First-principles data

Task: estimate the r²SCAN+rVV10 result for rubidium scandium chloride (RbScCl4) [#60].
Answer: average QTAIM atomic volume of Rb 29.0 Å³, average QTAIM atomic volume of Sc 9.7 Å³ and average QTAIM atomic volume of Cl 34.3 Å³